{"compound": "amorphous SiO2 surface with an F coverage of 4.1 nm⁻²", "system": "ligand transfer F* + AlH(CH3)2 → H* + AlF(CH3)2, which hands H to a top Si atom (originally bonded to 3 O and 1 F), simulation cell with a 1.45 nm² cross-section parallel to the surface", "method": "transition-state theory on r2SCAN+rVV10", "remark": "this method missed its lab check on barriers; a higher saddle may lie on the way; one patch of a glass that a learned potential made; the surface is metastable, as it has a lower form", "log10 of the rate in s⁻¹ at which a free site reacts over the barrier with the gas at 1 Torr, 150 °C": 2.7, "log10 of the rate in s⁻¹ at which a free site reacts over the barrier with the gas at 1 Torr, 250 °C": 2.3, "log10 of the rate in s⁻¹ at which a free site reacts over the barrier with the gas at 1 Torr, 350 °C": 2.0, "log10 of the kinetic constant in s⁻¹ for the adsorbed molecule passing over the barrier at 150 °C": 6.5, "log10 of the kinetic constant in s⁻¹ for the adsorbed molecule passing over the barrier at 250 °C": 7.4, "log10 of the kinetic constant in s⁻¹ for the adsorbed molecule passing over the barrier at 350 °C": 8.1}